| compound | symmetry | functional | remark | bulk modulus [GPa] |
|---|---|---|---|---|
| MnCoHfSi$_2$ (manganese cobalt hafnium silicide) | I$\bar{4}$m2 | r2SCAN | - | 199 |
| Re5Fe | Cmmm | PET-OMat-S (machine-learned potential) | - | 311 |
| Ruddlesden-Popper Ba$_4$Pb$_3$O$_{10}$ | - | SevenNet-0 (machine-learned potential) | - | 89 |
| Sc-Mn-Pd compound ScMnPd$_6$ | P4/mmm | PBEsol | - | 173 |
| Mo-Ru compound MoRu$_5$ | Cmmm | SevenNet-l3i5 (machine-learned potential) | - | 319 |
| PbCdSn$_2$S$_4$ (lead cadmium tin sulfide) | P2/m | PET-OMAD-S (machine-learned potential) | - | 61 |
| Hf-Rh-Ga-Al compound Hf$_2$Rh$_2$GaAl | P$\bar{6}$m2 | MACE-MPA-0 (machine-learned potential) | - | 155 |
| Ba3Cu2P4 | C2/m | PET-OMat-S (machine-learned potential) | - | 54 |
| PbSnBeSe$_3$ (lead tin beryllium selenide) | P2$_1$/m | SevenNet-0 (machine-learned potential) | - | 27 |
| CuInSeS | P$\bar{4}$ | PET-MAD-S 1.6 (machine-learned potential) | - | 63 |
| Sc-Mn-Sn compound ScMn$_2$Sn$_2$ | I4/mmm | MACE-MPA-0 (machine-learned potential) | not the ground state | 71 |
| Ti2Nb4Ni9 | P-1 | MACE-MPA-0 (machine-learned potential) | - | 169 |
| RuAgP | F-43m | PET-OMat-S (machine-learned potential) | - | 152 |
| MoPtSi | Cmmm | SevenNet-l3i5 (machine-learned potential) | doubtful: it relaxed to a cell whose proportions differ from the given one's by over 8% | 220 |
| Sr-Mg-In-Ga compound Sr$_3$Mg$_3$In$_2$Ga | P$\bar{6}$2m | PBEsol | - | 34 |
| orthorhombic Mn4 Sm2 Sn4 Y1 | Immm, #71 | PET-OMat-S (machine-learned potential) | - | 60 |